Computed values

DFT-r2SCAN predicts that a neutral C-site vacancy in Ge3Si2C in P3m1 (24 atoms per supercell) has a mean outward NN displacement Δr around the defect of -0.236 Å and a maximum atomic displacement in the host lattice of 1.313 Å.
In experiments on GeTe (R3m), the electron affinity is 4.2 eV (2e+20 carriers per cm³, from Al-Al2O3-GeTe junction, tunnelling). DFT-PBEsol gives the (10-10) surface of GeTe in P63/mmc (7.4 Å film) a conduction band minimum below the vacuum level of 4.20 eV.